{"formula": "H at an interstitial site in low-density amorphous InGaZnO4, ρ = 5.24 g cm⁻³", "case": "charge +1, as a hydroxyl whose O is bonded to Zn at 2.12 Å, In at 2.29 Å, In at 2.60 Å, with the next O 1.92 Å from H", "xc": "r²SCAN", "remark": "a learned potential made the glass; this method's wavenumbers just missed their lab check", "harmonic O-H stretch wavenumber [cm-1]": 3356, "O-H bond length [Å]": 0.986, "Bader charge of H [e]": 0.60}